Simulation summary

ordered In1.5Ga0.5Te5 [Cm]
functional: LDA
remark: doubtful: it includes the strain energy of another functional's geometry
energy of mixing from Ga2Te5 and In2Te5 in the Cmc21 structure: 2.573 meV/atom

ordered In0.5Ga1.5Te5 [Cm]
functional: BEEF-vdW
remark: doubtful: it includes the strain energy of another functional's geometry
energy of mixing from Ga2Te5 and In2Te5 in the Cmc21 structure: 3.929 meV/atom